{"formula": "Hf3Ni2Si3", "sg": "Cmcm", "case": "crystal structure from r²SCAN, cell edges a, b, c in order of increasing length", "xc": "LAK + Boltzmann transport with a constant relaxation time", "remark": "the same calculation in r2SCAN missed its lab check on Hall coefficients for a constant mean free path", "ordinary weak-field Hall coefficient at 295 K (negative if electron-like) (field along a) [×10⁻¹⁰ m³/C]": -1.54, "ordinary weak-field Hall coefficient at 295 K (negative if electron-like) (field along b) [×10⁻¹⁰ m³/C]": 2.48, "ordinary weak-field Hall coefficient at 295 K (negative if electron-like) (field along c) [×10⁻¹⁰ m³/C]": 7.00, "ordinary weak-field Hall coefficient at 295 K (negative if electron-like) (averaged over directions) [×10⁻¹⁰ m³/C]": 2.65}
{"formula": "one Mg atom filling a monovacancy 0.7 Å beneath the Ru(10-10) surface", "xc": "r2SCAN+rVV10 on rescaled rev-vdW-DF2 geometries", "remark": "the same calculation in rev-vdW-DF2 missed its lab check on pure metals", "substitution energy (Mg taken from solid Mg, Ru returned to solid Ru) [eV]": -0.47, "segregation energy (from the like site 4.6 Å deep, negative if this site is favored) [eV]": -1.15}
{"formula": "gaseous SiMe3(NH2)", "case": "name: aminotrimethylsilane", "xc": "ωB97X-D3(BJ)", "zero-point energy [eV]": 3.731}
{"formula": "a-InGaZnO4 cooled at a rate of 270 × 10¹² K/s", "case": "O atom (bonded to 2 In and 2 Zn; 3.80 Å from the defect) at an O vacancy (charge +2; the missing O was bonded to 1 In, 1 Ga and 1 Zn; nearest metals In at 2.6 Å, Zn at 2.7 Å, Zn at 2.8 Å, Ga at 2.9 Å and In at 3.1 Å)", "xc": "HSE06 on r2SCAN geometries", "remark": "such values missed their lab check; a learned potential made the glass; includes a lasting rearrangement of the glass", "quadrupole coupling C_Q of ¹⁷O [MHz]": 2.84}
{"formula": "CH3NH2(a) → CH3NH(a) + H(a) on NiAl(110)-Al/Ni", "xc": "r2SCAN+rVV10//rev-vdW-DF2", "remark": "not checked against measurements", "reaction energy (each species adsorbed separately) [eV]": 0.12}
{"formula": "gas-phase reaction P(OH)2 → P(OH) + OH", "xc": "ωB97M-V//PBE0-D3(BJ)", "remark": "not checked against measurements", "bond dissociation enthalpy at 298 K [kJ/mol]": 404.5, "Gibbs energy of reaction at 298 K and 1 bar [kJ/mol]": 365, "Gibbs energy of reaction at 500 K and 1 bar [kJ/mol]": 337, "Gibbs energy of reaction at 700 K and 1 bar [kJ/mol]": 311}
{"formula": "amorphous indium gallium zinc oxide with an atomic ratio of In:Ga:Zn = 1:4:1", "case": "O atom (bonded to 3 Ga at 1.83 to 1.96 Å), undefected host, quenched structure no. 2", "xc": "r2SCAN with semicore states", "remark": "such values missed their lab check; a learned potential made the glass", "quadrupole coupling C_Q of ¹⁷O [MHz]": 5.19}
{"formula": "3C-SiC (F-43m) with Sb on 6.25% of the Si sites (3.0×10²¹ cm⁻³)", "case": "periodic array of neutral dopants, at the undoped r2SCAN lattice, no spin-orbit coupling", "xc": "TASK on r2SCAN geometries", "remark": "not checked against measurements", "calculated band gap of the undoped host [eV]": 1.990}
{"formula": "methylated amorphous SiO2 as a model for SiOCH, with 2.8 Si–CH3 nm⁻² and 1.4 OH nm⁻²", "case": "reaction O-H* + SiMe(NMe2)3 → O-SiMe(NMe2)2* + HNMe2 (SiMe(NMe2)3 = tris(dimethylamino)(methyl)silane), slab cell with a surface area of 1.45 nm²", "xc": "r2SCAN+rVV10", "remark": "one patch of a glass that a learned potential made; the slab may have a lower form", "length of the new Si-O bond in the product [Å]": 1.65}
{"formula": "D022 Al3Ti(112) with a flat, clean surface", "case": "1×1 surface unit cell", "xc": "LAK + Boltzmann transport", "remark": "the same calculation in r2SCAN missed its lab check on pure metals", "diffuseness 1 - p of electron scattering (share of drift momentum lost, 0 if specular)": 0.690, "added resistivity times thickness per surface of a thick film (averaged over current directions) [μΩ cm nm]": 17.44, "added resistivity times thickness per surface of a thick film (current along [11-1]) [μΩ cm nm]": 18.08, "added resistivity times thickness per surface of a thick film (current along [1-10]) [μΩ cm nm]": 16.74, "diffuseness 1 - p of electron scattering (share of drift momentum lost, 0 if specular) (before relaxation)": 0.671, "added resistivity times thickness per surface of a thick film (if it were fully diffuse) [μΩ cm nm]": 25.27}
{"formula": "the gas-phase dissociative ionization e⁻ + CO(OH)2 → C(OH)2⁺ + O + 2 e⁻", "case": "parent molecule: carbonic acid", "xc": "r2SCAN-D4//ωB97X-D3(BJ)", "thermochemical threshold energy at 0 K [eV]": 15.58}
{"formula": "pristine Mo(110)", "case": "Mo atom (in Cl4Mo; bonded to 4 Cl, and to 3 Mo of the surface) of the adsorbed product of the step MoCl5 → MoCl4* + Cl*, coverage 0.89 × 10¹⁴ cm⁻²", "xc": "RPBE ΔSCF on r2SCAN+rVV10 geometries", "remark": "its lab check passed, but had no case like this; the product may have lower forms; less sure for a transition metal in a compound", "core-level Mo 3d5/2 binding energy (from the Fermi level, calibrated to one measured line) [eV]": 227.80, "core-level Mo 3d5/2 binding-energy shift (relative to the substrate's own line) [eV]": -0.09}